[hybrid DFT (HSE06)] rhombohedral SmRbS2 (R-3m, #166) (remark: 4f levels left out): theoretical least direct gap = 3.72 eV, theoretical band gap with spin-orbit coupling = 3.08 eV